First-principles data

## amorphous Si3N4, surface groups: 4.3 NH2/nm² + 4.3 NH/nm², reaction NH2* + tBuCOOH → O2CtBu* + NH3 (tBuCOOH = pivalic acid), 1.16 nm² supercell
ωB97M-V//r2SCAN+rVV10 results
remark: not checked against measurements; its edge-sharing tetrahedra may be unusually reactive; one patch of a glass that a learned potential made; the slab has a lower form
ΔEr for forming the adsorbed products from the non-interacting reactants: -1.12 eV
ΔE_rxn (separated reactants → separated products): -0.71 eV
overall energy change from isolated reactants to isolated products (with annealing of the surface): -0.85 eV
energy required to desorb the gaseous product: 0.41 eV

## hexagonal MoC (P-6m2), slip by 1/3[2-1-10] on the (01-10) plane
PBEsol on r2SCAN geometries results
remark: not checked against measurements
unstable stacking fault energy γ_usf with relaxation only normal to the slip plane: 4135 mJ/m²

## Al3Sc (L12, Cu3Au structure type), Σ5 (310)[001] symmetric tilt GB, Mo on Sc site, Γ = 1/1.06 atoms/nm²
DFT (PBEsol) results
remark: not checked against measurements
Rice-Wang change in work of separation per solute atom, solute at its most stable site on either fracture surface (negative if embrittling): 0.13 eV

## clean α-Al2O3(0001) surface, surface Al atom (bonded to 3 O, and to Cl of the adsorbate; 0.4 Å above the adsorbate-free surface's top heavy atom; one of 3 alike) beside intact adsorbed HfCl4, 0.73 nm⁻² coverage
r2SCAN+rVV10 results
remark: at best metastable, as a reacted form is lower
shortest Al–O bond: 1.68 Å
d_max(Al–O): 1.82 Å
Al–Cl bond length to the adsorbate: 2.25 Å

## Hf0.5Zr0.5O2 (polar orthorhombic, No. 29) doped with Ge and Ti on 3.12% and 3.12% of the cation sites respectively, zero stress, one Hf15Zr15GeTiO64 special quasirandom structure (SQS)
hybrid DFT (HSE06) results
remark: not checked against measurements
K_VRH: 180 GPa
Hill-averaged shear modulus: 99 GPa

## orthorhombic PtSi (Pnma), unsupported (010) film with a thickness of 0.18 nm, made, 1 ML thick
DFT (r2SCAN) results
remark: as cut, the layer is separate chains rather than a bonded sheet; partly reconstructed from the ideal cut
DOS at EF: 0.270 states/(eV atom)

## 2H-WSe2 (P63/mmc), interstitial K
HSE06 + a hydrogenic model with r2SCAN's band mass results
remark: a lower state may be missing; this method missed its lab check
E(0/+1) - E_VBM: 1.46 eV
E_CBM - E(0/+1): 0.06 eV

## clean ruthenium (0001) surface, reaction [C7H5O]* + HfCl4 → Cl* + [C7H5O]HfCl3* at a full inhibitor layer of benzaldehyde (bound by benzaldehyde → C7H5O* + ½ H2; 2.5 per nm²), 10 Pa gas pressure, 1.57 nm² cell
transition-state theory on r2SCAN+rVV10 results
remark: not checked against measurements; an unconfirmed saddle; the product can fall back, so it assumes a further step that takes 1 s; with estimated vibrations
base-10 logarithm of the per-site net rate in s⁻¹ at 150 °C, assuming no competing reactions: -0.1
base-10 logarithm of the per-site net rate in s⁻¹ at 250 °C, assuming no competing reactions: -0.6
base-10 logarithm of the per-site net rate in s⁻¹ at 350 °C, assuming no competing reactions: -2.6

## rutile TiO2 (P42/mnm), Ru_i defect
DD-RSH-CAM results
remark: a lower state may be missing; less sure for a partly filled d or f shell; an unsure finite-size correction; this method missed its lab check
E(+5/+6) - E_VBM: 0.65 eV
E_CBM - E(+5/+6): 3.43 eV

## Ge(100)-(2×1), with one Cl on each dimer atom, etch step Cl2(g) → Cl (on its neighbour Ge) + Cl (on the site's own Ge), with the surface's Ge-Ge (the named bond) parted (the first reaction of Cl2 near the Ge-Ge back bond of (*Ge)2GeCl2; once the site has reacted with 1 Cl2), 1.28 nm² cell
HSE06-D3(BJ)//r2SCAN+rVV10 results
remark: r2SCAN+rVV10 missed its lab check on barriers; another bond may react more easily; includes the strain of a crowded layer
activation energy Ea, referenced to the adsorbed state: 0.59 eV
energy of the transition state relative to the isolated reactants: 0.35 eV
reverse activation energy: 2.45 eV
overall energy barrier (largest energy rise from any state to any later state): 0.59 eV

## amorphous InGaZnO4, O atom (bonded to 1 In and 2 Ga; 3.89 Å from the defect) at interstitial H (charge -1; as a hydroxyl; nearest metals Zn at 2.3 Å, Ga at 2.3 Å, Ga at 2.5 Å, Ga at 2.6 Å and Zn at 2.9 Å)
DFT (r2SCAN) results
remark: not checked against measurements; a learned potential made the glass; it may ionize in a larger cell; metals trap two of the electrons, and in HSE06 such forms are almost never as stable as charge +1; without the cell's charged background, about 0.2 eV higher per unit of positive charge; with the core hole its sign may differ
O 1s binding energy shift in the initial-state approximation, relative to the O mean in the pristine film: 0.14 eV
change in the atom's initial-state O 1s binding energy on introducing the defect: -0.04 eV

## Ni–ring bond cleavage on Si-terminated NiSi2(111) (Ni(cyclo[CCHCHCHCH])(CH2CHCH2)* → Ni(CH2CHCH2)* + cyclo[CCHCHCHCH]*)
r2SCAN+rVV10//rev-vdW-DF2 results
remark: the same calculation in rev-vdW-DF2 missed its lab check; the barrier may be far too high, as the path may not begin at the reactant's lowest pose
activation energy from the adsorbed reactant: 0.77 eV